DFT results

PBE0-D3(BJ)//ωB97X-D3(BJ) run on gaseous CHFBrI, name: bromofluoroiodomethane (remark: not checked against measurements) finished: adiabatic IE with rearrangement upon ionization = 9.52 eV, EA_vert = 0.17 eV, adiabatic electron affinity EA_ad (anion fragments into a weakly bound complex) = 1.39 eV, anion vertical detachment energy (anion consists of loosely bound fragments) = 3.35 eV
ωB97M-V//ωB97X-D3(BJ) run on gaseous AsMe(NHMe), name: methyl(methylamido)arsenic (remark: not checked against measurements) finished: adiabatic ionisation potential (AIP) = 6.54 eV
ωB97M-V//ωB97X-D3(BJ) run on gaseous InCl(NiPr2), name: chloro(diisopropylamido)indium (remark: not checked against measurements) finished: adiabatic ionisation potential (AIP) = 6.63 eV
PBE0-D3(BJ)//ωB97X-D3(BJ) run on gaseous CBr3I, name: tribromoiodomethane (remark: not checked against measurements; the ion is at best metastable) finished: adiabatic IE with rearrangement upon ionization = 9.31 eV
ωB97M-V//ωB97X-D3(BJ) run on gaseous TiCl3, name: titanium trichloride (remark: not checked against measurements) finished: adiabatic ionisation potential (AIP) = 9.18 eV, EA_vert = 1.68 eV, adiabatic electron affinity E_ea = 2.18 eV, anion vertical detachment energy = 2.64 eV
ωB97M-V//ωB97X-D3(BJ) run on gaseous TaO(OiPr)2, name: diisopropoxooxotantalum (remark: not checked against measurements) finished: adiabatic ionisation potential (AIP) = 7.04 eV
r²SCAN-D4//ωB97X-D3(BJ) run on gaseous ZnFCl, name: chlorofluorozinc (remark: not checked against measurements) finished: adiabatic ionisation potential (AIP) = 11.83 eV, EA_vert = 0.38 eV, adiabatic electron affinity E_ea = 1.11 eV, anion vertical detachment energy = 2.39 eV
PBE0-D3(BJ)//ωB97X-D3(BJ) run on gaseous PdI, name: palladium monoiodide (remark: not checked against measurements; includes a large, rough spin-orbit shift; a ground state's spin is unsure) finished: adiabatic ionisation potential (AIP) = 8.67 eV